An ordered monolayer of the phosphonic acid C11H23O3P (R-PO(OH)2 → RPO3H* + ½ H2, R = undec-10-enyl) on pristine Pt(111) (4.28 molecules per nm², 2 per cell) was studied in rev-vdW-DF2 (remark: this kind of calculation missed its lab check; such tilts were far too large), where its average chain tilt angle with respect to the surface normal equals 43 degrees.

An ordered monolayer of the carboxylic acid C7HF5O2 (R-COOH → RCOO* + ½ H2, R = pentafluorophenyl) on bare W(110) (4.04 molecules per nm², 2 per cell) was studied in rev-vdW-DF2 (remark: this kind of calculation missed its lab check; such tilts were far too large), where its average chain tilt angle with respect to the surface normal equals 5.5 degrees.

An ordered monolayer of the thiol C11H24OS (R-SH → RS* + ½ H2, R = 11-hydroxyundecyl) on pristine Au(111) (3.92 molecules per nm², 2 per cell) was studied in rev-vdW-DF2 (remark: this kind of calculation missed its lab check; without the metal adatoms that real thiolates bind; such tilts were far too large; without the herringbone reconstruction), where its average chain tilt angle with respect to the surface normal equals 48 degrees.

An ordered monolayer of the alcohol C12H26O (R-OH → RO* + ½ H2, R = dodecyl) on pristine Ag(111) (5.56 molecules per nm², 2 per cell) was studied in rev-vdW-DF2 (remark: this kind of calculation missed its lab check; such tilts were far too large), where its average chain tilt angle with respect to the surface normal equals 27.5 degrees.

An ordered monolayer of the thiol C18H38S (R-SH → RS* + ½ H2, R = octadecyl) on bare RuAl(110) (5.32 molecules per nm², 2 per cell) was studied in rev-vdW-DF2 (remark: this kind of calculation missed its lab check; r2SCAN+rVV10's magnetism here may be an artefact; such tilts were far too large), where its average chain tilt angle with respect to the surface normal equals 26.5 degrees.

An ordered monolayer of the aminosilane C10H16F9NSi (O-H* + R-SiMe2(NMe2) → O-SiMe2R* + HNMe2, R = 1H,1H,2H,2H-perfluorohexyl) on surface-hydroxylated alpha-Al2O3(0001) with bridged OH groups at an areal density of 15.3 nm⁻² (2.56 molecules per nm², 2 per cell) was studied in rev-vdW-DF2 (remark: this kind of calculation missed its lab check; such tilts were far too large), where its average chain tilt angle with respect to the surface normal equals 36.5 degrees.

An ordered monolayer of the phosphonic acid C6H7O3P (R-PO(OH)2 → RPO3H* + H*, R = phenyl, H* on a surface anion) on adsorbate-free GaN(10-10) (4.06 molecules per nm², 2 per cell) was studied in rev-vdW-DF2 (remark: this kind of calculation missed its lab check; such tilts were far too large; protons moved, so the layer isn't quite the equation's product), where its average chain tilt angle with respect to the surface normal equals 19 degrees.

Within rev-vdW-DF2, an ordered monolayer of the phosphonic acid C11H26NO3P (R-PO(OH)2 → RPO3H* + ½ H2, R = 11-aminoundecyl) on pristine Ta(110) (5.21 molecules per nm², 2 per cell) (remark: this kind of calculation missed its lab check; such tilts were far too large) is found to have an average chain tilt angle with respect to the surface normal of 26 degrees.

Within rev-vdW-DF2, an ordered monolayer of the thiol C12H23F3S (R-SH → RS* + ½ H2, R = 12,12,12-trifluorododecyl) on adsorbate-free TiN(100) (4.48 molecules per nm², 2 per cell) (remark: this kind of calculation missed its lab check; such tilts were far too large) is found to have an average chain tilt angle with respect to the surface normal of 40 degrees.

Within rev-vdW-DF2, an ordered monolayer of the carboxylic acid C9H18O2 (R-COOH → RCOO* + H*, R = octyl, H* on a surface anion) on uncoated hexagonal La2O3 (0001) (4.99 molecules per nm², 2 per cell) (remark: this kind of calculation missed its lab check; such tilts were far too large; includes a rearrangement of the surface) is found to have an average chain tilt angle with respect to the surface normal of 2 degrees.

An ordered monolayer of the thiol C8H18S (R-SH → RS* + H*, R = octyl, H* on a surface anion) on bare monoclinic ZrO2(001) substrate (2.48 molecules per nm², 2 per cell) was studied in rev-vdW-DF2 (remark: this kind of calculation missed its lab check; such tilts were far too large; includes a rearrangement of the surface), where its average chain tilt angle with respect to the surface normal equals 65 degrees.

An ordered monolayer of the phosphonic acid C8H19O3P (R-PO(OH)2 → RPO3H* + H*, R = octyl, H* on a surface anion) on bare tetragonal SrTiO3(001), SrO-ended (4.95 molecules per nm², 3 per cell) was studied in rev-vdW-DF2 (remark: this kind of calculation missed its lab check; such tilts were far too large), where its average chain tilt angle with respect to the surface normal equals 25.7 degrees.